| Compound | Space group | Case | Functional | Remark | Result |
|---|---|---|---|---|---|
| In-Ga-Zn oxide (amorphous, 2:1:2 metal atomic ratio) | - | Zn atom (bonded to 4 O at 1.91 to 2.06 Å), defect-free, quenched sample 3 | r2SCAN with semicore states | such values missed their lab check; a learned potential made the glass | C_Q (e²qQ/h) of ⁶⁷Zn 19.8 MHz |
| InGaZnO$_{4}$ in a low-density amorphous state at 5.53 g/cm³ | - | metal with a share of the trapped electrons at an O vacancy holding one H (charge -1; with two electrons trapped on metals) | LAK on r2SCAN geometries | such values missed their lab check, which had only other elements; a learned potential made the glass; some sites may ionize in a larger cell; some sites aren't minima in HSE06; some sites include a lasting rearrangement of the glass; most sites are probably less stable than at charge +1 | ¹¹⁵In NMR quadrupolar coupling magnitude abs(C_Q), averaged over 26 In sites 342 MHz; smallest absolute ¹¹⁵In quadrupole coupling constant C_Q among 26 sites where the atom is In 174 MHz; largest absolute ¹¹⁵In quadrupole coupling constant C_Q among 26 sites where the atom is In 579 MHz; standard deviation (1σ) of the magnitude of the ¹¹⁵In quadrupolar coupling constant C_Q over 26 In sites 114 MHz; unsigned ¹¹⁵In QCC (C_Q), avg. of the 10 sites with In–O CN of 3 373 MHz; unsigned ¹¹⁵In QCC (C_Q), avg. of the 11 sites with In–O CN of 4 286 MHz |
| Si_Nb in NbSi$_{2}$(10$\bar{1}$2) (Si termination, depth 1.2 Å) | - | Si relaxes off the site | r2SCAN+rVV10 on rescaled rev-vdW-DF2 geometries | the same calculation in rev-vdW-DF2 missed its lab check on pure metals | reaction energy ΔE for host + Si(s) → Si-substituted host + Nb(s) 2.75 eV; E$_{seg}$ (vs. equivalent site 4.1 Å deep, negative when this site is preferred) -1.69 eV |
| single gas-phase pair of neutral Sn and Lu atoms | - | lowest electronic state found, relative to the separate atoms | scalar-relativistic PBE0 | not checked against measurements | two-body interaction energy at 1.5 Å separation 34.07 eV; two-body interaction energy at 1.6 Å separation 22.63 eV; two-body interaction energy at 1.8 Å separation 9.681 eV; two-body interaction energy at 2 Å separation 3.634 eV; two-body interaction energy at 2.2 Å separation 0.426 eV; two-body interaction energy at 2.4 Å separation -1.169 eV |
| zirconium disilicide | Cmcm | zirconium self-interstitial, in an open site, not as a dumbbell, lowest such form found | r2SCAN | - | relaxation volume in a 96-site supercell 35.2 Å³; Bader net charge of the zirconium interstitial 0.77 e |
| bare Ru(0001) | - | reaction Mo(NMe2)4 → C8H23MoN4* + H* (by C-H scission; Mo(NMe2)4 = tetrakis(dimethylamido)molybdenum), 1.01 nm² cell, gas at 10 Pa | transition-state theory on rev-vdW-DF2//r2SCAN+rVV10 | this method missed its lab check on sticking probabilities; crowded by its periodic images | Arrhenius activation energy of the surface reaction starting from the adsorbed state at 250 °C 0.20 eV; base-10 logarithm of the unimolecular rate constant from the adsorbed state in s⁻¹ at 250 °C 11.0; decadic logarithm of the reverse reaction rate constant, k in s⁻¹, at 250 °C 4.4; log10 of the reaction probability at 250 °C 0.0 |
| amorphous HfO2 with 6.7 OH per nm² | - | reaction [C4H9S]* + Hf(NMe2)4 → NMe2* + [C4H9S]Hf(NMe2)3 (Hf(NMe2)4 = tetrakis(dimethylamido)hafnium) at a full inhibitor layer of butanethiol (bound by BuSH + OH* → C4H9S* + H2O; 3.3 per nm²), less one molecule per cell,, 1.19 nm² cell | rev-vdW-DF2//r2SCAN+rVV10 | not checked against measurements; in the adsorbed product the ligand only bridges to the surface; one patch of a glass that a learned potential made | ΔE$_{rxn}$ (separated reactants → adsorbed products) -0.87 eV |
| AlSb | F-43m | H on Sb's site, charge -2, H relaxed off the site, like an interstitial beside a vacancy, no free-carrier scattering, 1e20 defects/cm³ | HSE06 (partly with r2SCAN force constants) + T-matrix and Boltzmann transport | the same calculation in r2SCAN missed its lab check on dopants that give free carriers; from a small supercell, whose images affect the defect strongly; rough, as an atom is too loosely held to be harmonic | LTC at 300 K with the defect modelled solely by its mass difference ΔM 32.9 W/(m·K) |